With PBE spin-spin tensor, we obtain for the negatively charged NV defect in cubic SiC with two tin atoms in cap positions and carbon in the side position at a strain of (+2%, −1.3%, −2%) a zero-field splitting D of 1211 MHz and a rhombic splitting E of 562 MHz.

With PBE spin-spin tensor, we obtain for 3C-SiC:VV⁰ (back atom: Sn) at ε = (−2, −0.5, −1.25)% a zero-field splitting D of 1639 MHz and a rhombic splitting E of 53.8 MHz.

With PBE (216 sites), we obtain for NV⁻ in diamond with cap Ge and side Ge at (+1, +0.5, 0)% strain a zero-field splitting D of 2219 MHz and a dipolar coupling b of ¹³C at C1 of 23.6 MHz.